DFT results

[ωB97M-V/SMD//B3LYP-D4] acid hydrolysis of the Si–O bond in the SiO2 cluster model Si(OSiH3)2F-OSiH3 by aqueous H3O⁺, 3 further explicit waters, etchant at 1 mol/L, associative path (remark: this method missed its lab check; probably too high, as the hydronium must stay beside the bond): gas-phase electronic energy term in the Gibbs free energy barrier ΔG‡ at 25 °C = 44.8 kJ mol⁻¹, solvation part of ΔG_act (continuum model, T = 25 °C) = -21.6 kJ mol⁻¹, zero-point energy contribution to the Gibbs free energy of activation at 25 °C = 2.4 kJ mol⁻¹, thermal enthalpy contribution to the Gibbs free energy of activation at 25 °C = -7.0 kJ mol⁻¹, contribution of the entropy of activation to ΔG‡ at 25 °C (−TΔS‡) = 72.8 kJ mol⁻¹
[ωB97M-V/SMD//B3LYP-D4] the aqueous cleavage of the Si-N bond of Si(OH)3-NH2 (a cluster model of silicon nitride) by OH⁻, 2 further explicit waters, etchant at 1 mol/L, associative path (remark: this method missed its lab check; ωB97M-V's Si-N barriers are far below those from measured etch rates): gas-phase electronic energy term in the Gibbs free energy barrier ΔG‡ at 25 °C = 23.3 kJ mol⁻¹, solvation part of ΔG_act (continuum model, T = 25 °C) = 27.2 kJ mol⁻¹, zero-point energy contribution to the Gibbs free energy of activation at 25 °C = -7.0 kJ mol⁻¹, thermal enthalpy contribution to the Gibbs free energy of activation at 25 °C = -0.7 kJ mol⁻¹, contribution of the entropy of activation to ΔG‡ at 25 °C (−TΔS‡) = 1.5 kJ mol⁻¹
[ωB97M-V/SMD//B3LYP-D4] Si-Si scission by HF2⁻(aq) (Si model cluster: SiF3-Si(OH)3), 3 further explicit waters, etchant at 1 mol/L, associative path (remark: this method missed its lab check): gas-phase electronic energy term in the Gibbs free energy barrier ΔG‡ at 25 °C = 86.3 kJ mol⁻¹, solvation part of ΔG_act (continuum model, T = 25 °C) = -33.0 kJ mol⁻¹, zero-point energy contribution to the Gibbs free energy of activation at 25 °C = -0.4 kJ mol⁻¹, thermal enthalpy contribution to the Gibbs free energy of activation at 25 °C = 1.9 kJ mol⁻¹, contribution of the entropy of activation to ΔG‡ at 25 °C (−TΔS‡) = -5.9 kJ mol⁻¹
[ωB97M-V/SMD//B3LYP-D4] aqueous-phase H2O2/HCl oxidation of the Si–Si bond in a SiH(SiH3)2-SiH3 cluster representing silicon, 3 further explicit waters, etchant at 1 mol/L, its parts already together, one-step oxidation (remark: this method missed its lab check): gas-phase electronic energy term in the Gibbs free energy barrier ΔG‡ at 25 °C = 121.6 kJ mol⁻¹, solvation part of ΔG_act (continuum model, T = 25 °C) = -33.1 kJ mol⁻¹, zero-point energy contribution to the Gibbs free energy of activation at 25 °C = -1.1 kJ mol⁻¹, thermal enthalpy contribution to the Gibbs free energy of activation at 25 °C = -1.1 kJ mol⁻¹
[ωB97M-V/SMD//B3LYP-D4] oxidative attack of H2O2 on the Zn–Te bond of the Zn(OH)(H2O)2–TeH cluster model of ZnTe in water, 3 further explicit waters, etchant at 1 mol/L, multistep oxidation (remark: this method missed its lab check; probably too high, as this functional overestimates saddles with a long O-O bond; the metal has fewer neighbors than in many solids, so may react far more easily than its film; the metal may hold too few waters; ωB97M-V's barriers on metals are below measured ones): gas-phase electronic energy term in the Gibbs free energy barrier ΔG‡ at 25 °C = 102.8 kJ mol⁻¹, solvation part of ΔG_act (continuum model, T = 25 °C) = 0.5 kJ mol⁻¹, zero-point energy contribution to the Gibbs free energy of activation at 25 °C = -9.1 kJ mol⁻¹, thermal enthalpy contribution to the Gibbs free energy of activation at 25 °C = -0.3 kJ mol⁻¹, contribution of the entropy of activation to ΔG‡ at 25 °C (−TΔS‡) = 3.5 kJ mol⁻¹
[ωB97M-V/SMD//B3LYP-D4] acid hydrolysis of the Zn–S bond in the ZnS cluster model Zn(OH)(H2O)2-SH by aqueous H3O⁺, 3 further explicit waters, etchant at 1 mol/L, hydrolysis (remark: this method missed its lab check; the metal has fewer neighbors than in many solids, so may react far more easily than its film; the metal may hold too few waters; ωB97M-V's barriers on metals are below measured ones): gas-phase electronic energy term in the Gibbs free energy barrier ΔG‡ at 25 °C = 43.3 kJ mol⁻¹, solvation part of ΔG_act (continuum model, T = 25 °C) = 11.8 kJ mol⁻¹, zero-point energy contribution to the Gibbs free energy of activation at 25 °C = -1.2 kJ mol⁻¹, thermal enthalpy contribution to the Gibbs free energy of activation at 25 °C = -1.1 kJ mol⁻¹, contribution of the entropy of activation to ΔG‡ at 25 °C (−TΔS‡) = 2.8 kJ mol⁻¹
[ωB97M-V/SMD//B3LYP-D4] the aqueous cleavage of the Si-Si bond of SiH(NH2)2-SiH3 (a cluster model of silicon-rich nitride) by HF, 3 further explicit waters, etchant at 1 mol/L, associative path (remark: this method missed its lab check; probably overstates the barrier, as another protonated group would leave first): gas-phase electronic energy term in the Gibbs free energy barrier ΔG‡ at 25 °C = 14.1 kJ mol⁻¹, solvation part of ΔG_act (continuum model, T = 25 °C) = 39.4 kJ mol⁻¹, zero-point energy contribution to the Gibbs free energy of activation at 25 °C = 1.1 kJ mol⁻¹, thermal enthalpy contribution to the Gibbs free energy of activation at 25 °C = -4.9 kJ mol⁻¹, contribution of the entropy of activation to ΔG‡ at 25 °C (−TΔS‡) = 10.9 kJ mol⁻¹
[ωB97M-V/SMD//B3LYP-D4] aqueous Ti-O scission with H3PO4 as the etching species (Ti(OH)3-OTi(OH)3 cluster for TiO2), 2 further explicit waters, etchant at 1 mol/L, a path on which the metal first binds the new group (remark: this method missed its lab check; B3LYP-D4 and ωB97M-V disagree, so the saddle may be misplaced; the metal has fewer neighbors than in many solids, so may react far more easily than its film; the metal may hold too few waters; ωB97M-V's barriers on metals are below measured ones; forms with a further bridge, which can be much lower, were left out): gas-phase electronic energy term in the Gibbs free energy barrier ΔG‡ at 25 °C = 36.0 kJ mol⁻¹, solvation part of ΔG_act (continuum model, T = 25 °C) = 38.0 kJ mol⁻¹, zero-point energy contribution to the Gibbs free energy of activation at 25 °C = -12.8 kJ mol⁻¹, thermal enthalpy contribution to the Gibbs free energy of activation at 25 °C = 2.2 kJ mol⁻¹, contribution of the entropy of activation to ΔG‡ at 25 °C (−TΔS‡) = -7.8 kJ mol⁻¹
[ωB97M-V/SMD//B3LYP-D4] reaction of H2O2 with Sn(OH)F2–OSn(OH)3 (model compound for SnO2) in water that cleaves the Sn–O linkage but not the reagent's O–O bond, 3 further explicit waters, etchant at 1 mol/L, a path on which the metal first binds the new group (remark: this method missed its lab check; rough, as its top isn't a saddle; the metal has fewer neighbors than in many solids, so may react far more easily than its film; the metal may hold too few waters; ωB97M-V's barriers on metals are below measured ones; forms with a further bridge, which can be much lower, were left out): gas-phase electronic energy term in the Gibbs free energy barrier ΔG‡ at 25 °C = 110.5 kJ mol⁻¹, solvation part of ΔG_act (continuum model, T = 25 °C) = -56.5 kJ mol⁻¹, zero-point energy contribution to the Gibbs free energy of activation at 25 °C = 4.2 kJ mol⁻¹, thermal enthalpy contribution to the Gibbs free energy of activation at 25 °C = -1.1 kJ mol⁻¹, contribution of the entropy of activation to ΔG‡ at 25 °C (−TΔS‡) = 1.6 kJ mol⁻¹
[ωB97M-V/SMD//B3LYP-D4] aqueous oxidation of the Si-As bond of SiH2(OH)-AsH2 (a cluster model of arsenic-doped silicon) by peracetic acid with HF, 3 further explicit waters, etchant at 1 mol/L, its parts already together, multistep oxidation (remark: this method missed its lab check): gas-phase electronic energy term in the Gibbs free energy barrier ΔG‡ at 25 °C = 12.6 kJ mol⁻¹, solvation part of ΔG_act (continuum model, T = 25 °C) = 17.4 kJ mol⁻¹, zero-point energy contribution to the Gibbs free energy of activation at 25 °C = 2.6 kJ mol⁻¹, thermal enthalpy contribution to the Gibbs free energy of activation at 25 °C = -2.9 kJ mol⁻¹, contribution of the entropy of activation to ΔG‡ at 25 °C (−TΔS‡) = 58.1 kJ mol⁻¹
[ωB97M-V/SMD//B3LYP-D4] aqueous-phase reaction Hf(OH)3-OHf(OH)3 + H2C2O4 breaking the Hf-O bond (cluster model of HfO2), 3 further explicit waters, etchant at 1 mol/L, a path on which the metal first binds the new group (remark: this method missed its lab check; the metal has fewer neighbors than in many solids, so may react far more easily than its film; the metal may hold too few waters; ωB97M-V's barriers on metals are below measured ones; forms with a further bridge, which can be much lower, were left out): gas-phase electronic energy term in the Gibbs free energy barrier ΔG‡ at 25 °C = 34.5 kJ mol⁻¹, solvation part of ΔG_act (continuum model, T = 25 °C) = 16.3 kJ mol⁻¹, zero-point energy contribution to the Gibbs free energy of activation at 25 °C = -2.7 kJ mol⁻¹, thermal enthalpy contribution to the Gibbs free energy of activation at 25 °C = -3.5 kJ mol⁻¹, contribution of the entropy of activation to ΔG‡ at 25 °C (−TΔS‡) = 8.9 kJ mol⁻¹
[ωB97M-V/SMD//B3LYP-D4] aqueous cleavage of the Al-N bond of Al(OH)2(H2O)-NHAl(OH)2(H2O) (a cluster model of AlN) by NH2OH (by its O), 3 further explicit waters, etchant at 1 mol/L, a path on which the metal first binds the new group (remark: this method missed its lab check; the metal has fewer neighbors than in many solids, so may react far more easily than its film; the metal may hold too few waters; ωB97M-V's barriers on metals are below measured ones; forms with a further bridge, which can be much lower, were left out): gas-phase electronic energy term in the Gibbs free energy barrier ΔG‡ at 25 °C = 56.9 kJ mol⁻¹, solvation part of ΔG_act (continuum model, T = 25 °C) = -3.4 kJ mol⁻¹, zero-point energy contribution to the Gibbs free energy of activation at 25 °C = 0.0 kJ mol⁻¹, thermal enthalpy contribution to the Gibbs free energy of activation at 25 °C = -4.0 kJ mol⁻¹, contribution of the entropy of activation to ΔG‡ at 25 °C (−TΔS‡) = 10.2 kJ mol⁻¹